Simulation summary

[transition-state theory on ωB97M-V//r2SCAN+rVV10] a-SiO2 slab with 4.1 surface OH per nm², HfCl4 adsorbed on a full inhibitor layer of phenol (bound by phenol + OH* → C6H5O* + H2O; 4.1 per nm²), less one molecule per cell,, 1.45 nm² cell, gas at 10 Pa (remark: not checked against measurements; one patch of a glass that a learned potential made; the slab has a lower form; with estimated vibrations): log10 of the equilibrium fractional coverage by the intact molecule, ignoring reactions (250 °C) = -6.8
[transition-state theory on ωB97M-V//r2SCAN+rVV10] OH-covered m-HfO2(-111) (terminal hydroxyls: 2.3 nm⁻², bridging hydroxyls: 2.3 nm⁻²), reaction O-H* + Ru(tmm)(CO)3 → O-Ru(CO)3(tmm·H)* (Ru(tmm)(CO)3 = tricarbonyl(trimethylenemethane)ruthenium), 1.31 nm² cell, gas at 10 Pa (remark: r2SCAN+rVV10 missed its lab check on sticking probabilities; a lower path may exist; the adsorbed and transition states count from slightly different forms of the surface; the reference surface relaxed to a lower form; the surface rearranged as it relaxed; with estimated vibrations): log10 of the rate constant of the reaction from the adsorbed state in s⁻¹ (250 °C) = -3.4
[r2SCAN+rVV10] bare Mo(110), reaction CH3O3S* → CH3O2S* + O* at a full inhibitor layer of methanesulfonic acid (bound by MeSO3H → CH3SO3* + ½ H2; 5.9 per nm²), 1.54 nm² cell (remark: this method missed its lab check on layers' densities and losses; the products may lie far above their lowest places): reaction energy (to the adsorbed products) = 0.54 eV
[r2SCAN+rVV10] bare Cu(111), tetrakis(dimethylamido)hafnium adsorbed on a full inhibitor layer of octylphosphonic acid (bound by OctPO3H2 → PC8H18O3* + ½ H2; 5.4 per nm²), less one molecule per cell,, 1.48 nm² cell (remark: not checked against measurements; the reference layer relaxed to a lower form): molecular adsorption energy (negative if bound) = -0.53 eV
[rev-vdW-DF2//r2SCAN+rVV10] O-terminated TiN(111) with 1 ML O on the sites of the next N layer and H on 1/3 of the O atoms, reaction O-H* + Ru(acac)2(CO)2 → O-Ru(acac)(CO)2* + Hacac (Ru(acac)2(CO)2 = bis(acetylacetonato)dicarbonylruthenium), 1.62 nm² cell (remark: r2SCAN+rVV10 missed its lab check on barriers; from a constrained structure, not a true saddle; its electronic state is in doubt): activation barrier (from the adsorbed state) = 0.76 eV, transition-state energy (relative to the separated reactants) = -0.09 eV
[rev-vdW-DF2//r2SCAN+rVV10] Si(100)-(2×1), with one OH and one H on each dimer, and every OH on the same side of the row, reaction Si-H* + RuO4 → Si-(RuO4·H)*, 1.18 nm² cell (remark: not checked against measurements; a structure isn't fully relaxed; its electronic state is in doubt; other bonds change too): reaction energy (from the separated reactants to the adsorbed products) = -2.81 eV
[r2SCAN+rVV10] Ru (0001), bare, reaction [C8H17O3P]H* + Hf(NMe2)4 → [C8H17O3P]Hf(NMe2)3* + HNMe2 (Hf(NMe2)4 = tetrakis(dimethylamido)hafnium) at a full inhibitor layer of octylphosphonic acid (bound by OctPO3H2 → PC8H18O3* + ½ H2; 5.7 per nm²), less one molecule per cell,, 1.57 nm² cell (remark: not checked against measurements; a lower path may exist; from a constrained structure, not a true saddle; the reference layer relaxed to a lower form): transition-state energy (relative to the separated reactants) = 4.89 eV, activation barrier (from the adsorbed state) = 5.63 eV
[transition-state theory on ωB97M-V//r2SCAN+rVV10] β-Si3N4(0001) with 6.0 OH and 6.0 NH per nm², reaction O-H* + Ru(C6H6)(chd) → O-Ru(chd)(C6H6·H)* (Ru(C6H6)(chd) = (benzene)(1,3-cyclohexadiene)ruthenium), 1.50 nm² cell, gas at 10 Pa (remark: r2SCAN+rVV10 missed its lab check on sticking probabilities; a lower path may exist; the product can fall back, so it assumes a further step that takes 1 s; the slab has a lower form; with estimated vibrations): log10 of the net rate per site in s⁻¹, ignoring competing reactions (150 °C) = -19.9, log10 of the net rate per site in s⁻¹, ignoring competing reactions (250 °C) = -19.0, log10 of the net rate per site in s⁻¹, ignoring competing reactions (350 °C) = -18.4, log10 of the net rate per site in s⁻¹, ignoring competing reactions (450 °C) = -17.9
[transition-state theory on optB88-vdW//r2SCAN+rVV10] O-precovered W(110) (θ = 0.5 ML, threefold hollows, 2×1 structure), MoO2Cl2 adsorbed on a full inhibitor layer of (dimethylamino)trimethylsilane (bound by SiMe3(NMe2) → SiC3H9* + C2H6N*; 1.2 per nm²), less one molecule per cell,, 1.70 nm² cell, gas at 10 Pa (remark: not checked against measurements; with estimated vibrations): log10 of the equilibrium fractional coverage by the intact molecule, ignoring reactions (400 °C) = -0.3
[rev-vdW-DF2//r2SCAN+rVV10] a-Al2O3 slab with 7.2 surface OH per nm², MoCl5 adsorbed on a full inhibitor layer of phenylphosphonic acid (bound by PhPO3H2 + OH* → PC6H6O3* + H2O; 3.6 per nm²), 1.11 nm² cell (remark: not checked against measurements; includes a rearrangement of the surface; one patch of a glass that a learned potential made; the slab has a lower form): molecular adsorption energy (negative if bound) = -0.83 eV
[transition-state theory on optB88-vdW//r2SCAN+rVV10] Cu2O(100) with 5.6 bridging OH per nm² (a model of copper's native oxide), carrying the product of O-H* + MoOCl4 → O-MoOCl3* + HCl, reaction MoOCl3* + H2 → MoHCl3(OH)*, 1.43 nm² cell, gas at 10 Pa (remark: not checked against measurements; the precursor's own reaction is doubtful; with estimated vibrations): log10 of the rate constant of the reaction from the adsorbed state in s⁻¹ (250 °C) = -5.7